Ga2GeSe (space group I-42d, tetragonal), Si atom occupying a Ga lattice site by r2SCAN with HSE06 band edges → trap level Et − Ev (+1/0) 1.19 eV, trap depth Ec − Et (+1/0) 0.00 eV
Cu2ZnGeTe4 (space group I-42m), (110) surface, ending in ZnGeTe2 over Cu2Te2 and, on the other side, ending in Cu2Te2 over ZnGeTe2 by r2SCAN+rVV10 → mean surface excess energy per unit area 0.54 J/m^2, mean direction-averaged surface stress (tensile positive) 0.7 N/m
CaxY1−xVO3 (x = 0.75) (space group Pnma, orthorhombic), random solid solution by r2SCAN+U → formation energy -3.0 eV/atom
Cs8PaO6 (space group R-3) by r2SCAN+rVV10 → E_exfol 15.4 meV/Å², exfoliation energy 46 meV atom⁻¹, monolayer density of states at the Fermi level 0.25 per eV per atom, monolayer WF 2.44 eV, out-of-plane distance between a layer's outermost nuclei 5.95 Å